Ho₇Au₂Te₂ (C2/m) by DFT (r2SCAN) => total magnetic moment without the 4f contribution 1.02 μB per formula unit, non-4f contribution to the magnetisation 0.040 T, spin polarization P at E_F (%, excl. 4f moments) 8
Cs₂MnNpO₆ (I4/mmm) by r²SCAN+U => volume per atom 17 Å³ per atom
FeZrF₆ (Immm) by r²SCAN+U => energy separation to the next valence band of the same spin 2.20 eV
Sc5SnBi4 (I4/m) by r²SCAN+rVV10 => spectral reflectance R(λ) at 450 nm 46 %, spectral reflectance R(λ) at 550 nm 44 %, spectral reflectance R(λ) at 633 nm 44 %, spectral reflectance R(λ) at 650 nm 44 %
Pt₂AgAu (P4mm) by DFT (r2SCAN) => spectral reflectance R(λ) at 450 nm 60 %, spectral reflectance R(λ) at 550 nm 64 %, spectral reflectance R(λ) at 633 nm 67 %, spectral reflectance R(λ) at 650 nm 67 %
Fr₂NaEuBr₆ (Fm3̄m) by hybrid DFT (HSE06) => calculated band-gap energy 1.6 eV
Cs₃Rb₂I₅ (C2/m) by r²SCAN+rVV10 => E_above_hull 28 meV per atom, cohesive energy per atom 2.86 eV per atom, mass density 3.76 g/cm³, formation energy with SOC -1.725 eV per atom
Li₂PbCdBr₆ (R3) by r²SCAN+rVV10 => calculated E_g (direct) 3.61 eV, bandgap calculated with spin–orbit coupling (SOC) 3.07 eV
Sc₄NCl₆ (Pbam) by DFT (r2SCAN) => L* value 64, a* coordinate in CIELAB color space -17, yellowness (b*) 32, chroma (C*_ab) 36
CrFe₇ (Fm3̄m) by DFT (r2SCAN) => absorption cross section per unit volume of a small sphere in water from 400 to 700 nm 15 μm²/μm³, absorption cross section per unit volume of a small sphere in water from 700 to 1350 nm 4.1 μm²/μm³
Na₂Si₃O₇·H₂O (P2₁/c) by DFT (r2SCAN) => E_above_hull 5 meV per atom, cohesive energy per atom 5.35 eV per atom, mass density 2.35 g/cm³
Y₂Ni₃PdAs₄ (P4̄m2) by DFT (r2SCAN) => heat of formation -0.9 eV per atom
Hf₂MnGa₂ (C2/m) by DFT (r2SCAN) => NN Mn–Ga separation 2.42 Å, shortest Ga–Ga distance 2.46 Å, NN Hf–Ga separation 2.76 Å
LaNi₄Zn (F4̄3m) by DFT (r2SCAN) => magnetic moment per atom 0.1 μB/atom
C₅H₃N₃ (P2₁2₁2₁) by hybrid DFT (HSE06) => calculated E_g (direct) 4.73 eV, bandgap calculated with spin–orbit coupling (SOC) 4.73 eV
Co₂ScSnO₆ (R3) by r²SCAN+U shifted to the HSE06 gap => direct optical absorption onset E_onset at 1 μm⁻¹ 3.95 eV, calculated absorption threshold measured from the band-gap energy 0.19 eV, direct optical absorption onset E_onset at 10 μm⁻¹ 4.05 eV, optical absorption coefficient for vertical transitions at a wavelength of 589 nm 0.00 per μm, ideal PCE at 0.5 μm absorber thickness (direct transitions only) 0.0 %
CoNi₃Cu (R3m) by DFT (r2SCAN) => imaginary part of the interband dielectric function at 3 eV 12, imaginary part of the interband dielectric function at 5 eV 4.1
Sc2SnS4 (Cmcm) by DFT (r2SCAN) => NN Sc–S separation 2.54 Å, NN Sn–S separation 2.67 Å
AgAlSnTe₄ (I4̄) by r²SCAN+rVV10 => electron DOS effective mass 0.39 m_0, N_c at 300 K 6.1e+18 cm^-3, energy of the next conduction band above the lowest one 1.27 eV, effective hole mass 0.51 m_0, effective hole mass for density of states calculations 1.1 m_0, N_v at 300 K 2.9e+19 cm^-3
TiGeSi (Fdd2) by DFT (r2SCAN) => volume per atom 15 Å³ per atom
Na₃Ti₂O₂(PO₄)₂F (Fmm2) by DFT (r2SCAN) => number of 2p electrons per fluorine atom in filled states 5.7, centroid of the occupied F 2p PDOS (E_VBM = 0) -2.77 eV
Cd2Sn2SbAs3 (C2) by r²SCAN+rVV10 => second-order elastic constant C44 31.5 GPa, second-order elastic constant C55 21.1 GPa, second-order elastic constant C66 32.4 GPa, second-order elastic constant C15 -9.2 GPa, second-order elastic constant C25 0.4 GPa, second-order elastic constant C35 7.8 GPa
Sr₂NiGe₃ (Pmm2) by DFT (r2SCAN) => electronic DOS at the Fermi energy 0.39 per eV per atom
C₁₁H₇N (P2₁) by r²SCAN+rVV10 => electron DOS effective mass 3.8 m_0, N_c at 300 K 1.8e+20 cm^-3, energy of the next conduction band above the lowest one 0.00 eV, effective hole mass 3.0 m_0, effective hole mass for density of states calculations 4.9 m_0, N_v at 300 K 2.7e+20 cm^-3
La2PtAu3Sn4 (P-4m2), 119Sn Mössbauer spectrum by DFT (r2SCAN) => site-averaged isomer shift δ_IS (CaSnO₃ or SnO₂ reference) 1.86 mm/s
Li10N3At (P-6m2) by r²SCAN shifted to the HSE06 gap => calculated absorption threshold measured from the band-gap energy 0.26 eV, direct optical absorption onset E_onset at 10 μm⁻¹ 3.09 eV, optical absorption coefficient for vertical transitions at a wavelength of 589 nm 0.00 per μm, ideal PCE at 0.5 μm absorber thickness (direct transitions only) 8.7 %
BaCe2CoS5 (I4/mcm) by DFT (r2SCAN) => avg. Bader vol. (Ba) 26.1 Å³, avg. Bader vol. (Ce) 19.4 Å³, avg. Bader vol. (Co) 12.5 Å³, avg. Bader vol. (S) 26.7 Å³
BaAg₂GaSn (Imm2) by DFT (r2SCAN) => density of states at the Fermi level with spin-orbit coupling 0.34 per eV per atom
CoInZrSe3 (Cmcm) by DFT (r2SCAN) => effective mass of electrons along the crystallographic a axis 0.30 m_0, electron effective mass along c 2.5 m_0, electron effective mass along [010] 3.6 m_0
BaAu₂SnSe₄ (Ama2) by r²SCAN+rVV10 => mean Bader charge on barium atoms 1.52 e, mean Bader charge on gold atoms -0.01 e, mean Bader charge on tin atoms 1.25 e, mean Bader charge on selenium atoms -0.69 e
CaMg₂BiP (P3m1) by r²SCAN+rVV10 => calculated smallest direct gap including spin–orbit coupling (SOC) 0.68 eV
Pt7Ge2Sb (I4/mmm) by DFT (r2SCAN) => unscreened Drude ħω_p 3.89 eV, lowest bare plasma energy over all polarisations 3.00 eV, lowest plasmon energy 17.25 eV, −Re(ε)/Im(ε) at a wavelength of 633 nm 0.30, fraction of incident sunlight absorbed by an opaque specimen 38 %, luminous transmittance of a 10 nm thick film 22 %